Simulation summary

r2SCAN+rVV10 gives C15 PrPt₂(110) on top of orthorhombic YF₃(010) a closest atomic contact across the interface of 2.40 Å and an interface dipole (ID) of -0.77 eV.

HSE06 + SOC gives the AlₓGa₁₋ₓSb (x = 0.875)–AlP₁₋ₓSbₓ (x = 0.875) heterointerface, (001) orientation, at the in-plane lattice constant of Al₀.₈₇₅Ga₀.₁₂₅Sb a conduction-band offset (AlP₀.₁₂₅Sb₀.₈₇₅ minus Al₀.₈₇₅Ga₀.₁₂₅Sb) of -0.202 eV, a valence-band offset (Al₀.₈₇₅Ga₀.₁₂₅Sb minus AlP₀.₁₂₅Sb₀.₈₇₅) of 0.054 eV, a theoretical bandgap of Al₀.₈₇₅Ga₀.₁₂₅Sb of 1.470 eV and a theoretical bandgap of AlP₀.₁₂₅Sb₀.₈₇₅ of 1.322 eV.

r2SCAN+rVV10 predicts that P42/ncm AuI(001) on P4/nmm SrHBr(001) has an interfacial work of separation of 0.23 J m-2, a closest atomic contact across the interface of 3.98 Å and an interface dipole (ID) of -0.56 eV.

r2SCAN+rVV10 with HSE06 band edges predicts that a polar orthorhombic ZrO₂(100)/tetragonal Ba₂HfS₄(001) heterostructure has a valence-band offset (ZrO₂ minus Ba₂HfS₄) of -2.04 eV and a conduction-band offset (ZrO₂ minus Ba₂HfS₄) of 1.84 eV.

HSE gives type-B CoSi₂ contact on Si(111), CoSi₂(111)∥Si(111), with Ge dopant atoms on interfacial Si sites (1.95×10¹⁴ per cm²) (remark: an idealized interface; the same calculation in r2SCAN failed its lab check) a ΔΦ_Bn (doped − undoped) of -0.02 eV.

r2SCAN with HSE06 band edges gives the α-Ga₂O₃(0001)–Pt₂Ga₃ interface (remark: this method failed its lab check) an n-type barrier height of 1.07 eV and a p-type barrier height of 3.55 eV.

r2SCAN with HSE06 band edges gives MgPd on 4H-SiC(0001) (remark: this method failed its lab check) an n-type barrier height of 1.42 eV and a p-type barrier height of 1.72 eV.

a dielectric-dependent hybrid + SOC predicts that the KNbO₃–SrₓCa₁₋ₓZrO₃ (x = 0.5) heterointerface, (001) orientation, at the in-plane lattice constant of Sr₀.₅Ca₀.₅ZrO₃ (remark: this method failed a lab check: barrier for electrons) has a conduction-band offset (Sr₀.₅Ca₀.₅ZrO₃ minus KNbO₃) of 2.540 eV.

r²SCAN gives crystalline W₃Al in contact with Al₂O₃, interfacial oxygen 4.5 nm⁻² (remark: a learned potential made the glass; this method failed its lab check) an EWF of 4.551 eV.

r²SCAN predicts that largely disordered AlCu in contact with Al₂O₃, interfacial oxygen 2 nm⁻² (remark: a learned potential made the glass) has a separated-electrode WF of 4.814 eV and an unrelaxed W_sep of 3.045 J m-2.

r²SCAN predicts that the Si(001)–MoSi₂ interface, with interfacial Er has an interfacial energy γ of 1.34 J m-2.

r2SCAN+rVV10 predicts that Cu3Au-type NbIr₃(111) on top of orthorhombic Al₄CO₄(010) has a closest atomic contact across the interface of 2.10 Å and an interface dipole (ID) of 0.21 eV.